| formula | space group | case | theory | remark | solute–vacancy binding enthalpy at 0 K (positive when the pair is bound) [eV] |
|---|---|---|---|---|---|
| RuTi | Pm$\bar{3}$m | vacancy-mediated indium diffusion, on Ru's site, paired with a vacancy of Ru | RPBE on r2SCAN geometries | not checked against measurements; a structure wasn't relaxed in its final electronic state | 0.08 |
| Nb$_{4}$N$_{3}$ | I4/mmm | vacancy-mediated calcium diffusion, on Nb's site, paired with a vacancy of Nb | PBEsol on r2SCAN geometries | not checked against measurements | 0.03 |
| Ti$_{2}$CN | I4$_{1}$/amd | V$_\text{Ti}$-mediated Ni$_\text{Ti}$ diffusion, an ordered alloy | optB86b-vdW on r2SCAN geometries | not checked against measurements | 0.15 |
| Ti3SiC2 | P63/mmc | Ta migration by the vacancy mechanism, starting from Ta on Si's site and a vacancy of Si, whose lowest pair has Ta moved to Ti's site | r²SCAN | not checked against measurements; the host rearranges differently round the pair and the lone vacancy | -0.02 |
| W$_{2}$C | P$\bar{3}$1m | vacancy-mediated beryllium diffusion, on W's site, paired with a vacancy of W | RPBE on r2SCAN geometries | not checked against measurements | 0.11 |
| NiAl | Pm$\bar{3}$m | vacancy-mediated antimony diffusion, starting from Sb on Ni's site and a vacancy of Ni, whose lowest pair has Sb moved to Al's site | r²SCAN | not checked against measurements; may not be converged with the cell's size; the host rearranges differently round the pair and the lone vacancy | 0.75 |
| Ru2Al3 | I4/mmm | Cr migration by the vacancy mechanism, on Al's site, paired with a vacancy of Al | r²SCAN | not checked against measurements | 0.05 |
| Ta$_{2}$AlC | P6$_{3}$/mmc | vacancy-mediated tin diffusion, on Al's site, paired with a vacancy of Al | optB86b-vdW on r2SCAN geometries | not checked against measurements | 0.28 |
| Ti2AlC | P63/mmc | In migration by the vacancy mechanism, on Al's site, paired with a vacancy of Al | r²SCAN | not checked against measurements | 0.11 |
| VN | P$\bar{6}$m2 | vacancy-mediated iron diffusion, on V's site, paired with a vacancy of V | RPBE on r2SCAN geometries | not checked against measurements | 0.04 |
| ZrB$_{2}$ | P6/mmm | vacancy-mediated lithium diffusion, on Zr's site, paired with a vacancy of Zr | PBEsol on r2SCAN geometries | not checked against measurements; may not be converged with the cell's size; a lower, disordered structure isn't counted | -0.50 |
| RhSi | Pnma | Mo migration by the vacancy mechanism, on Rh's site, paired with a vacancy of Rh, axes b < a < c | RPBE on r2SCAN geometries | not checked against measurements | 0.21 |
| RuSi | Pm$\bar{3}$m | vacancy-mediated tantalum diffusion, on Ru's site, paired with a vacancy of Ru | RPBE on r2SCAN geometries | not checked against measurements | -0.03 |
| ScAl | Pm-3m | Ni migration by the vacancy mechanism, on Al's site, paired with a vacancy of Al | r²SCAN | not checked against measurements | 0.09 |
| Mo$_{3}$Al | Pm$\bar{3}$n | vacancy-mediated yttrium diffusion, on Mo's site, paired with a vacancy of Mo | RPBE on r2SCAN geometries | not checked against measurements | 1.65 |
| WSi$_{2}$ | I4/mmm | vacancy-mediated calcium diffusion, on Si's site, paired with a vacancy of Si | optB86b-vdW on r2SCAN geometries | not checked against measurements; may not be converged with the cell's size | 0.82 |
| Nb$_{2}$N | P$\bar{3}$1m | vacancy-mediated palladium diffusion, on Nb's site, paired with a vacancy of Nb | r²SCAN | not checked against measurements | 0.23 |
| Ti$_{5}$Si$_{3}$ | P6$_{3}$/mcm | vacancy-mediated germanium diffusion, starting from Ge on Ti's site and a vacancy of Ti, whose lowest pair has Ge moved to Si's site | RPBE on r2SCAN geometries | not checked against measurements; the host rearranges differently round the pair and the lone vacancy | 0.25 |
| Ta2C | P-3m1 | Au migration by the vacancy mechanism, on Ta's site, paired with a vacancy of Ta | PBEsol on r2SCAN geometries | not checked against measurements | 0.96 |
| IrSi | Pnma | vacancy-mediated copper diffusion, on Ir's site, paired with a vacancy of Ir, axes b < a < c | PBEsol on r2SCAN geometries | not checked against measurements | 0.06 |
| MoC | P$\bar{6}$m2 | vacancy-mediated platinum diffusion, on Mo's site, paired with a vacancy of Mo | optB86b-vdW on r2SCAN geometries | not checked against measurements | 0.76 |
| NbN | P$\bar{6}$m2 | vacancy-mediated indium diffusion, on Nb's site, paired with a vacancy of Nb | RPBE on r2SCAN geometries | not checked against measurements | 0.48 |
| PtAl$_{2}$ | Fm$\bar{3}$m | vacancy-mediated iron diffusion, on Al's site, paired with a vacancy of Al | RPBE on r2SCAN geometries | not checked against measurements | -0.02 |
| ZrN | Fm$\bar{3}$m | vacancy-mediated cadmium diffusion, on N's site, paired with a vacancy of N | RPBE on r2SCAN geometries | not checked against measurements | 0.12 |